Simulation summary

Al2NbTi3 (space group No. 164) was studied in r2SCAN+rVV10, where its bulk modulus K equals 133 GPa. Within r2SCAN, Gd6IrO12 (space group R-3) is found to have a bulk modulus K of 149 GPa. Al4O9V2 (space group No. 165) was studied in r2SCAN+U, where its bulk modulus K equals 245 GPa. Within r2SCAN, O20Sn9Ti (space group No. 12) is found to have a bulk modulus K of 210 GPa. ErMn6Ge6 (space group P6/mmm) was studied in r2SCAN, where its bulk modulus K equals 136 GPa. Within r2SCAN, S2Sc3Te2 (space group No. 166) is found to have a bulk modulus K of 33 GPa. Within r2SCAN, BaO6PbTe (space group No. 149) is found to have a bulk modulus K of 84 GPa. Within PBEsol, Ho4GaS3 (space group Pm-3m) is found to have a bulk modulus K of 94 GPa.